Computed values

compound	symmetry	method	result
ThPtSn	F-43m, No. 216	r2SCAN	powder d 230 pm/V; largest d with pump and harmonic polarised alike 314 pm/V; refractive index 4.68; Miller ratio 0.025 pm/V
CsAs4F13	I-4, No. 82	r2SCAN	powder d 0.56 pm/V; largest d with pump and harmonic polarised alike 0.76 pm/V; Miller ratio 0.271 pm/V
Cu2Al2Te3S	C2, No. 5	r2SCAN	powder d 17.1 pm/V; largest d with pump and harmonic polarised alike 28.6 pm/V; Miller ratio 0.048 pm/V
W2MoSe4S2	P3m1, No. 156	r2SCAN	powder d 13.9 pm/V; largest d with pump and harmonic polarised alike 20.4 pm/V; Miller ratio 0.013 pm/V
CdZn4S5	P3m1, No. 156	r2SCAN	powder d 6.13 pm/V; largest d with pump and harmonic polarised alike 12.7 pm/V; Miller ratio 0.071 pm/V
SrAg2GeSeS3	P1, No. 1	r2SCAN	powder d 7.69 pm/V; largest d with pump and harmonic polarised alike 11.2 pm/V; Miller ratio 0.051 pm/V
HfZr3O8	I-42m, No. 121	r2SCAN	powder d 0.45 pm/V; largest d with pump and harmonic polarised alike 0.61 pm/V; Miller ratio 0.007 pm/V
alpha-Ge3N4	-	r2SCAN	powder d 1.94 pm/V; largest d with pump and harmonic polarised alike 2.89 pm/V; Miller ratio 0.036 pm/V
AgGaO2	R3m, No. 160	r2SCAN	powder d 21.4 pm/V; largest d with pump and harmonic polarised alike 30.3 pm/V; Miller ratio 0.222 pm/V
Ga2S3	Imm2, No. 44	r2SCAN	powder d 14.8 pm/V; largest d with pump and harmonic polarised alike 22.1 pm/V; Miller ratio 0.165 pm/V
CaSiN2	I-42d, No. 122	r2SCAN	powder d 4.57 pm/V; largest d with pump and harmonic polarised alike 6.25 pm/V; Miller ratio 0.095 pm/V
Ga5As3S3	Pmm2	r2SCAN	powder d 32.6 pm/V; largest d with pump and harmonic polarised alike 46.1 pm/V; Miller ratio 0.099 pm/V
Zn5SeS4	I-4m2	r2SCAN	powder d 9.94 pm/V; largest d with pump and harmonic polarised alike 13.6 pm/V; Miller ratio 0.101 pm/V
Ca4P2Te	I-42d	r2SCAN	powder d 4.27 pm/V; largest d with pump and harmonic polarised alike 5.84 pm/V; Miller ratio 0.015 pm/V
CaLa2S4	I-42d	r2SCAN	powder d 4.35 pm/V; largest d with pump and harmonic polarised alike 5.94 pm/V; Miller ratio 0.024 pm/V
MgZnTe2	P-4m2, No. 115	r2SCAN	powder d 21.0 pm/V; largest d with pump and harmonic polarised alike 28.7 pm/V; Miller ratio 0.145 pm/V
SrBi4S7	Cm, No. 8	r2SCAN	powder d 51.8 pm/V; largest d with pump and harmonic polarised alike 81.1 pm/V; Miller ratio 0.074 pm/V
Y2TiMoO8	I-4, No. 82	r2SCAN	powder d 5.34 pm/V; largest d with pump and harmonic polarised alike 7.30 pm/V; Miller ratio 0.113 pm/V
CuGaCl4	P-42c, No. 112	r2SCAN	powder d 0.24 pm/V; largest d with pump and harmonic polarised alike 0.32 pm/V; Miller ratio 0.023 pm/V
Mg4B6O13	I-43m, No. 217	r2SCAN	powder d 0.87 pm/V; largest d with pump and harmonic polarised alike 1.19 pm/V; refractive index 1.648; Miller ratio 0.173 pm/V
Mg2SiSe4	I-42m, No. 121	r2SCAN	powder d 6.85 pm/V; largest d with pump and harmonic polarised alike 9.35 pm/V; Miller ratio 0.144 pm/V
half-Heusler TiRhSb	-	r2SCAN	powder d 11.1 pm/V; largest d with pump and harmonic polarised alike 15.1 pm/V; refractive index 4.157; Miller ratio 0.003 pm/V
Mo2Te3Se	P3m1, No. 156	r2SCAN	powder d 19.8 pm/V; largest d with pump and harmonic polarised alike 40.8 pm/V; Miller ratio 0.007 pm/V
TlP5	Pmc21, No. 26	r2SCAN	powder d 50.1 pm/V; largest d with pump and harmonic polarised alike 87.0 pm/V; Miller ratio 0.065 pm/V
4H-GaSe	-	r2SCAN	powder d 0.81 pm/V; largest d with pump and harmonic polarised alike 0.98 pm/V; Miller ratio 0.004 pm/V
SrGa4O7	Pmn21, No. 31	r2SCAN	powder d 0.57 pm/V; largest d with pump and harmonic polarised alike 0.98 pm/V; Miller ratio 0.056 pm/V
CuPt-type InGaP2	-	r2SCAN	powder d 51.4 pm/V; largest d with pump and harmonic polarised alike 98.5 pm/V; Miller ratio 0.078 pm/V
BiAlTeO6	P312	r2SCAN	powder d 2.31 pm/V; largest d with pump and harmonic polarised alike 3.34 pm/V; Miller ratio 0.057 pm/V
MgCd3Se4	P-43m, No. 215	r2SCAN	powder d 16.5 pm/V; largest d with pump and harmonic polarised alike 22.6 pm/V; refractive index 2.398; Miller ratio 0.154 pm/V
Ag2GaBSe4	I-4, No. 82	r2SCAN	powder d 40.6 pm/V; largest d with pump and harmonic polarised alike 55.4 pm/V; Miller ratio 0.120 pm/V
SrAu2SiSe4	I222	r2SCAN	powder d 8.47 pm/V; largest d with pump and harmonic polarised alike 11.6 pm/V; Miller ratio 0.041 pm/V
Ba3Sn2	P43212, No. 96	r2SCAN	powder d 0.00 pm/V; largest d with pump and harmonic polarised alike 0.00 pm/V